Calculated properties

| crystal | symmetry | case | theory | remark | result |
|---|---|---|---|---|---|
| Ru5Ni | P-6m2 | - | LDA | - | atomic volume 12.7 A^3/atom |
| trigonal ZrHfS3Se | P3m1, #156 | ε_biax = +2.4% in the (0001) plane | PBE | - | computed Eg (direct) 1.295 eV |
| S3O4 | Pmmm | - | SevenNet-l3i5 (machine-learned potential) | doubtful: it includes the strain energy of another functional's geometry | E_form 0.18 eV/atom |
| rhombohedral SnC | R3m, #160 | - | PBE | - | a-axis lattice constant 3.595 angstrom; unit cell dimension c 96.93 angstrom; crystallographic density Dx 6.603 g/cm³; mean nearest-neighbour distance 2.201 angstrom; minimum distance from Sn to any other atom 2.200 angstrom |
| monoclinic Sb4S4BrI3 | Pm, #6 | under uniaxial strain of -0.5% in the [001] direction | PBE+D3 | - | CBM effective mass 0.34 m_0 |
| rhombohedral NbTaLi2O6 | R3, #146 | under uniaxial strain of -1% in the [0001] direction | PBEsol | - | hole effective mass (harmonic mean over directions) 2.232 m_0; strain energy Es 0.715 meV per atom; axial stress under uniaxial loading (tensile positive) -2.118 GPa |
| trigonal AlGaAs2 | P3m1, #156 | - | SCAN | - | min. optical phonon freq. at Γ (imag. as negative) 72.41 cm⁻¹ |
| rock-salt TiN | - | at a pressure of 10 GPa | PBEsol | - | electronic density of states near the Fermi level (within about 0.2 eV) 0.402 states/eV per atom; avg. Fermi velocity vF 7.332 10⁵ m/s |